formula & system & method & remark & log10 of the reverse rate constant in s⁻¹ at 250 °C \\
\hline
clean (110) surface of tungsten & reaction [C3H7O]* + Mo(CO)6 → [C3H7O]Mo(CO)5* + CO at a full inhibitor layer of isopropanol (bound by iPrOH → C3H7O* + ½ H2; 4.0 per nm²), less one molecule per cell,, surface cell area 1.48 nm², p = 10 Pa & transition-state theory on r²SCAN+rVV10 & not checked against measurements; from a constrained structure, not a true saddle; other bonds change too; the top may be a constrained point on the way into the layer; with estimated vibrations & -23.3 \\